DFT results

According to r²SCAN, an excess Li atom in non-crystalline TaC (atom relaxed after insertion at the largest voids, unweighted mean over sites) (remark: a learned potential made the glass) has an atoms-in-molecules (AIM) charge on Li at the saddle of the easiest diffusion jump of 0.82 e, a Bader volume of Li at the saddle point of the lowest-barrier hop of 2.8 Å3, a Li magmom at the transition state of the easiest hop of 0 μ_B and a distance between Li and the closest neighboring atom at the saddle point of the lowest-barrier jump of 1.97 angstrom.